Within TASK, defect complex of an oxygen vacancy and an added hydrogen atom near the a-HfO2/a-Al2O3 heterointerface (at a depth of 0.1 Å in amorphous Al2O3 from interface 1) (remark: one site in one model; a metastable level in HSE06; the passivant doesn't stay bonded at the defect; the same calculation in HSE06 missed its lab check) is found to have a (+2/+1) charge transition level above the VBM of amorphous HfO2 of 1.34 eV.
Zn_5/(2×1)-O/Mo(110) (θ_O = 0.5 ML, O at 3-fold hollow sites) (minimum-energy surface-parallel geometry) was studied in r2SCAN+rVV10 (remark: the flat form isn't level), where its shortest Zn-Zn internuclear distance in the cluster equals 2.51 angstrom, its nearest-neighbour distance to surface O equals 2.21 angstrom, its sum of the Bader charges of the cluster atoms equals 0.78 e, its cluster net spin magnetic moment from Hirshfeld analysis equals 0.0 μ_B and its metal–support adhesion energy of the whole cluster, with the free cluster held in its adsorbed shape (positive if bound) equals 6.01 eV.
Within r2SCAN+rVV10, tetragonal Hf0.5Zr0.5O2:Ba,Ta (P42/nmc, 3.12% Ba and 6.25% Ta relative to all cations) (0 GPa, Zr15Hf14Ta2BaO64 quasirandom supercell, single configuration) (remark: the tetragonal cell is distorted, and is tetragonal only on average) is found to have a ρ of 8.185 g/cm3 and an effective polar vibrational mode frequency of 228 cm^-1.
Within r2SCAN+rVV10 on rev-vdW-DF2 geometries, an ordered monolayer of the alkyne C10H18 (R-C≡CH → RCC* + ½ H2, R = octyl) on (111) face of bare aluminum (remark: not checked against measurements; a thicker slab binds a little more weakly; a small difference, which magnifies errors) is found to have a reaction energy per additional molecule as coverage goes from 3.63 to 4.15 nm⁻² (negative if favourable) of -1.1 eV and a reaction energy per additional molecule as coverage goes from 4.15 to 4.84 nm⁻² (negative if favourable) of -0.8 eV.
The Si_i defect in ordered AlSb0.75As0.25 (space group #215) (ordered alloy) was studied in DD-RSH-CAM, where its minimum Si–Al interatomic distance in charge state -2 equals 2.37 angstrom.
The band of the twist of CH2 bonded to C and N (mixed with the wag of CH2 bonded to C and N; the higher in wavenumber of 2 such; one mode per cell) at the reacting site before the step (O)2Hf(NEtMe)2* + H2O → (O)2Hf(NEtMe)(OH)* + HNEtMe (earlier: Hf(NEtMe)4 binds at O-H and loses NEtMe as HNEtMe, then the grafted group loses NEtMe as HNEtMe to another O-H) on OH-terminated amorphous SiO2 (4.1 OH nm⁻²) (lateral cell size 1.5 nm²) was studied in r2SCAN+rVV10 (remark: one small patch, and a learned potential made the glass), where its participation of the named motion in the band equals 54 %.
The reaction O-SnMe3* + H2O → O-SnMe2(OH)* + CH4 (co-reactant's ligand exchange; following O-H* + SnMe4 → O-SnMe3* + CH4; the grafted Sn is bonded to one O of the surface) on hydroxylated wurtzite ZnO(0001) with 5.6×10¹⁴ cm⁻² bridging OH groups (1.08 nm² slab cell) was studied in r2SCAN+rVV10 (remark: the polar slab has an unscreened field), where its r(Sn-O), bond formed, in the product geometry equals 2.01 angstrom and its r(H-O), bond formed, in the product geometry equals 0.97 angstrom.
the reaction Ru(dmbd)(CO)3* → Ru(CO)3* + dmbd* on Al-terminated RuAl(100) precovered with 1.2 dmbd per nm² (1.61 nm² cell, dmbd: 2,3-dimethylbutadiene) was studied in optB88-vdW//rev-vdW-DF2 (remark: the same calculation in rev-vdW-DF2 missed its lab check on clean surfaces' barriers), where its Ea from the adsorbed reactant equals 0.67 eV.
the decomposition of SiIN(CH3)2* into SiN(CH3)2* and I* over the Mo/Si-terminated (110) facet of MoSi2 in its tetragonal phase was studied in rev-vdW-DF2 (remark: this method missed its lab check; an adsorbate has partly split; the saddle has no imaginary mode on a rigid slab), where its Ea from the adsorbed reactant equals 0.12 eV.
C_Al-C_Al in alpha-Al2O3 (Ci configuration in charge state +4) was studied in r2SCAN, where its 2nd shortest C–O bond length at the defect equals 1.264 angstrom, its d_min(C–O) at the defect equals 1.264 angstrom and its net integrated spin magnetization equals 2 μ_B.
An O atom (bonded to 1 P at 1.64 Å and 1 Ge at 1.75 Å with an angle of 120°; bonded to the added P; 5.2 Å into the amorphous GeO2 from the interface) at a Ge dangling bond (backed by three O) with P in place of the Ge (charge 0; 5.1 Å into the amorphous GeO2 from the interface) in a stack of nitrided GeO2 layer on (001)-oriented Ge was studied in r2SCAN ΔSCF on HSE06 geometries (remark: atoms' shifts narrowly missed their lab check; one small model of the interface), where its ΔBE(O 1s) vs. the interior mean of defect-free amorphous GeO2 equals 0.07 eV.
Within LAK with a full core hole on r2SCAN geometries, an O atom (neighbours Ga at 1.89 Å (which has 4 O), Zn at 1.99 Å (4 O), Zn at 2.02 Å (4 O), Ga at 2.08 Å (5 O)) in non-crystalline InGaZnO4 formed by cooling at 270 kelvin per picosecond (defect-free, melt-quenched sample 8, broadened by 1 eV, energy scale aligned to the experimental peak of ZnO) (remark: not checked against measurements; a learned potential made the glass) is found to have an O K-edge XAS peak cross-section (1st of 3 peaks) of 1.22 Mb, an oxygen K-edge photoabsorption cross section at peak 2 of 3 of 0.72 Mb and a peak absorption cross section σ_peak at the oxygen K edge (3rd peak out of 3) of 0.61 Mb.
SiH2Cl adsorbed on Si-terminated TaSi2(10-12) precovered with 15.7 F per nm² (1.53 nm² cell) was studied in rev-vdW-DF2 (remark: the surface itself rearranges; the layer rearranges into a lower form than its reference; the layer has a lower arrangement that the search missed; the search may have missed a lower arrangement of the layer; may include a further rebuilding of the surface), where its shortest adsorbate-surface Si-Si bond length equals 2.40 angstrom, its d(Si–H) in the adsorbate equals 1.49 angstrom and its d(Si–Cl) in the adsorbate equals 2.07 angstrom.
H2O2/NH3 oxidation of the Si-H bond in the SiGe cluster model SiH(GeH3)2-H, in water (3 more explicit waters, c(etchant) = 1 mol/L, etchant preassembled, oxidation in multiple steps) was studied in PBE0-D3(BJ)/SMD//B3LYP-D4 (remark: this method missed its lab check), where its activation free energy at 25 °C (largest rise from the reactants or any earlier minimum) equals 100.4 kJ/mol and its log10 of the pseudo-first-order Eyring rate constant per bond in s⁻¹ at 25 °C and 1 mol/L preassociated etchant equals -4.8.
Within rev-vdW-DF2//r2SCAN+rVV10, the etch step (*Ge)2(*GeH)Ge(SH) + HF(g) + H2O(g) → (*Ge)(*GeH)GeF(SH) + *GeH + H2O(g) (HF breaking the Ge-Ge back bond, with H2O as the proton's relay) on (2×1)-reconstructed Ge(100) with SH/H-capped dimers (one of each per dimer), every SH on the same side of the row (initial geometry of the site Ge: Ge–S 2.26 Å, Ge–Ge 2.45, 2.46 and 2.50 Å, 1.28 nm² in-plane cell) (remark: r2SCAN+rVV10 missed its lab check on barriers) is found to have an activation energy from the adsorbed state of 1.78 eV, a TS energy relative to separated reactants of 0.79 eV and a barrier for the reverse step, starting from the adsorbed products of 0.80 eV.
N_O-Cl_O in baddeleyite (ZrO2) (charge +3, spin 1/2, on the O site with 3 Zr at a mean 2.09 Å and the O site with 3 Zr at a mean 2.09 Å, about C1 symmetry, nucleus: Zr with 6 O at 2.07 to 2.34 Å and 1 N at 2.26 Å, 2.26 Å from the atom with the most spin) was studied in r2SCAN on HSE06 geometries, where its quadrupolar coupling constant of ⁹¹Zr equals 30.1 MHz and its ∫(ρ↑ − ρ↓) dV over the atom's Voronoi cell equals -0.005 electrons.
Within LDA on r2SCAN+rVV10 geometries, a free-standing (100) film of 6 cation layers cut from β (C2/m) Ga2O3 (indexed on a 12.2 × 3.0 × 5.8 Å cell, 2×1 cell, bare, doped with 1 Sc for Ga per 35 Å² cell, dopants in the second cation layer) (remark: the same calculation in r2SCAN+rVV10 missed its lab check) is found to have a ΔE_seg from the slab center, negative if favorable of -0.052 eV per Sc.
the elementary step O2* → 2O* on Ru(0001) in the presence of 2.9 PF3* per nm² (simulation cell of 1.02 nm² in the surface plane) was studied in r2SCAN+rVV10//rev-vdW-DF2 (remark: not checked against measurements; an adsorbed state may be short-lived), where its reaction energy with each species adsorbed separately equals -4.07 eV.
A Si atom (in F3Si; bonded to 3 F, and to O of the surface) of reacted SiF4 (split into F3Si (on O and Ti) and F (on Ti)) on bare anatase TiO2(101) (coverage 0.86 per nm²) was studied in HSE06 ΔSCF on r2SCAN+rVV10 geometries (remark: not checked against measurements; other products may be lower), where its Si 2p3/2 BE shift from Si with 4 bonded F neighbors in SiF4 vapor equals -2.38 eV.
Within r2SCAN, a self-supporting film (orientation (110), thickness 4.06 nm) of ScAl (space group #221) (at 300 K, for charge transport in the [001] direction in a slab of 17 atomic planes) (remark: not checked against measurements) is found to have a conductance per unit width in the ballistic limit (Fermi energy shifted by -0.2 eV) of 19.5 G₀/nm, a conductance per unit width in the ballistic limit (Fermi energy shifted by -0.1 eV) of 19.2 G₀/nm, a conductance per unit width in the ballistic limit (Fermi energy shifted by +0.1 eV) of 18.9 G₀/nm and a conductance per unit width in the ballistic limit (Fermi energy shifted by +0.2 eV) of 19.8 G₀/nm.
An O atom (bonded to 3 In; 3.03 Å from the defect) at an O vacancy with one H 2.6 Å away (charge -1; as H on metal; the missing O was bonded to 2 In and 1 Ga; the metals nearest to the vacant site are Ga at 1.6 Å, In at 1.9 Å, In at 2.0 Å, Ga at 3.6 Å and In at 3.7 Å) in amorphous In-Ga oxide (In:Ga = 1:1) was studied in r2SCAN (remark: such values missed their lab check; a learned potential made the glass; metals trap two of the electrons, and in HSE06 such forms are almost never as stable as charge +1), where its ¹⁷O QCC (C_Q) equals 4.22 MHz and its electric-field-gradient (EFG) asymmetry η equals 0.15.
Within PBEsol on r2SCAN geometries, the Na_Ta defect in TaB2 (space group #191) (remark: not checked against measurements) is found to have a solution energy of Na relative to bulk Na and bulk Ta of 1.33 eV.
Within rev-vdW-DF2//r2SCAN+rVV10, the reaction H* + H* → H2(g) (recombinative desorption) at two bonded surface atoms (In-H and P-H) on otherwise uncovered (110) surface of InP (1.47 nm² slab cell) (remark: r2SCAN+rVV10 missed its lab check on barriers; a higher saddle may lie on the way) is found to have a forward reaction barrier, Ea,fwd of 1.58 eV and a ΔE‡_rev (adsorbed products) of 1.48 eV.
Within r2SCAN, an O atom (bonded to 2 In and 1 Ga at 1.91 to 2.16 Å) in indium gallium oxide (amorphous, 1 In per 2 Ga) (defect-free, melt-quenched sample 5) (remark: such values missed their lab check; a learned potential made the glass) is found to have a ¹⁷O QCC (C_Q) of 5.89 MHz and an electric-field-gradient (EFG) asymmetry η of 0.45.